First-principles data

## clean (110) surface of molybdenum, tricarbonyl(trimethylenemethane)ruthenium adsorbed, 1.12 nm² supercell
r2SCAN+rVV10 results
remark: the adsorbed molecule has a nearly broken bond
closest approach of the molecule's Ru to any surface Mo atom: 2.58 angstrom